Calculated properties

According to LDA, SiGe3 (space group R3m) (+3% biaxial strain in the (0001) plane) (remark: without LO-TO splitting) has a highest optical phonon frequency at Γ of 384 cm^-1. At the r2SCAN+D3(BJ) level, ZnHg₃CdS₅ (space group R3m) shows an E_f of -0.51 eV per atom.